Compound; Space group; Case; Functional; Remark; Result
amorphous SiO_x (x = 1.5) in a supercell of composition Si44O66; -; one Ar atom, at one cell's bottleneck, in a ring of 7 Si and 5 O atoms, centred 1.96 Å from the nearest atom of the undisturbed glass, closest contact Ar to O 2.54 Å; rev-vdW-DF2 on r2SCAN+rVV10 geometries; "not checked against measurements; the glass is a bond-switching model"; "E_TS − E_gas for permeation (TS: highest point of the easiest path through the glass, gas: free-gas reference state) 1.70 eV; energy barrier for diffusion along the easiest path through the glass (highest point minus lowest-energy site) 1.93 eV"
ditungsten carbide; P-31m; vacancy-assisted Fe migration, W-site substitutional–vacancy pair, vacancy also on the W site; optB86b-vdW on r2SCAN geometries; not checked against measurements; impurity–vacancy binding energy (positive if attractive) 0.27 eV